DFT results

| Compound | Space group | Theory | Calculated band gap [eV] |
|---|---|---|---|
| SrAu2Bi | Fm-3m | r2SCAN+rVV10 | 0.00 |
| hexagonal ordered Hf0.5Ti0.5N | No. 194 | r²SCAN | 0.00 |
| monoclinic Zr2NpUN4 | No. 10 | HSE06 | 0.00 |
| LiSr2RhO6 | Fm-3m | r²SCAN | 0.00 |
| Na3AlTe3 | P21/c | HSE06 | 2.87 |
| Ta3V8In | P3m1 | r²SCAN | 0.00 |
| tetragonal CrIn3F6 | No. 128 | r2SCAN+U | 1.99 |
| orthorhombic RhLa2Si3 | No. 69 | r²SCAN | 0.00 |